The reaction [C2F3O2]* + MoO2Cl2 → Cl* + [C2F3O2]MoO2Cl at a full inhibitor layer of CF3COOH (bound by CF3COOH + OH* → C2O2F3* + H2O; 3.4 per nm²), less one molecule per cell, on amorphous SiO₂ with 4.1 OH per 100 Å² of surface (A = 1.45 nm², P = 10 Pa) was studied in transition-state theory on optB88-vdW//r2SCAN+rVV10 (remark: not checked against measurements; an unconfirmed saddle; one patch of a glass that a learned potential made; the slab has a lower form; with estimated vibrations), where its log10 of the forward rate constant from the adsorbed state (s⁻¹) at 400 °C equals 0.5. Within transition-state theory on rev-vdW-DF2//r2SCAN+rVV10, the reaction [C4H9S]* + Hf(NEtMe)4 → NEtMe* + [C4H9S]Hf(NEtMe)3 (Hf(NEtMe)4 = tetrakis(ethylmethylamido)hafnium) at a full inhibitor layer of butanethiol (bound by BuSH + OH* → C4H9S* + H2O; 3.3 per nm²), less one molecule per cell, on amorphous HfO₂ with 6.7 OH per 100 Å² of surface (A = 1.19 nm², P = 10 Pa) (remark: not checked against measurements; an unconfirmed saddle; one patch of a glass that a learned potential made; with estimated vibrations) is found to have a log10 of the forward rate constant from the adsorbed state (s⁻¹) at 250 °C of -4.4. Within transition-state theory on optB88-vdW//r2SCAN+rVV10, the reaction Ru(dmbd)(CO)2* + H2 → Ru(dmbd)(CO)(H2)* + CO (with the co-reactant's H-H bond parted) on amorphous Al₂O₃ surface with OH groups at a density of 7.2 nm⁻², following the adsorption step Ru(DMBD)(CO)₃ → Ru(DMBD)(CO)₂* + CO (A = 1.11 nm², P = 10 Pa) (remark: not checked against measurements; one patch of a glass that a learned potential made; the slab has a lower form; with estimated vibrations) is found to have a log10 of the forward rate constant from the adsorbed state (s⁻¹) at 250 °C of -6.4. Within transition-state theory on rev-vdW-DF2//r2SCAN+rVV10, the reaction MoF6 → MoF6* (between the inhibitors) at a full inhibitor layer of aniline (bound by aniline → C6H6N* + ½ H2; 4.5 per nm²), less one molecule per cell, on bare (100) face of TiN (A = 1.78 nm², P = 10 Pa) (remark: not checked against measurements; from a constrained structure, not a true saddle; the adsorbed precursor is ionized, so this holds only at about one per cell; the top may be a constrained point on the way into the layer; with estimated vibrations) is found to have a log10 of the forward rate constant from the adsorbed state (s⁻¹) at 400 °C of 11.3.